Simulation summary

| crystal | symmetry | system | functional | result |
|---|---|---|---|---|
| CsK3Cl4 | Cmmm | +3% biaxial strain in the (010) plane | r²SCAN | energy relative to the unstrained cell 7.615 meV/atom; mean in-plane stress, positive in tension 1.083 GPa |
| Mg2Zn2S3Te | Amm2 | -2.4% uniaxial strain along [010] | MACE-MPA-0 (machine-learned potential) | energy relative to the unstrained cell 2.608 meV/atom; uniaxial stress, positive in tension -1.480 GPa |
| Sn4Ge7Si | P3m1 | -2% biaxial strain in the (0001) plane | GFN1-xTB (tight binding) | energy relative to the unstrained cell 7.059 meV/atom; mean in-plane stress, positive in tension -1.910 GPa |
| HfZrTi2S8 | P3m1 | -1% uniaxial strain along [11-20] | r²SCAN+D3(BJ) | energy relative to the unstrained cell 0.942 meV/atom; uniaxial stress, positive in tension -1.462 GPa |
| tetragonal silver indium sulfide | - | +1.5% shear strain between [100] and [001] | r²SCAN+D3(BJ) | energy relative to the unstrained cell 0.331 meV/atom; shear stress 0.296 GPa |
| MgZnO2 | P4/mmm | +1.5% uniaxial strain along [110] | rigid-ion Morse (force field) | energy relative to the unstrained cell 1.473 meV/atom; uniaxial stress, positive in tension 3.286 GPa |
| open-framework silicon (Si24) | - | -0.8% uniaxial strain along [010] | spline MEAM (force field) | energy relative to the unstrained cell 0.953 meV/atom; uniaxial stress, positive in tension -1.795 GPa |
| CdZn3Se2Te2 | R3m | +2.25% uniaxial strain along [11-20], other dimensions held | r²SCAN | energy relative to the unstrained cell 3.470 meV/atom; uniaxial stress, positive in tension 1.779 GPa |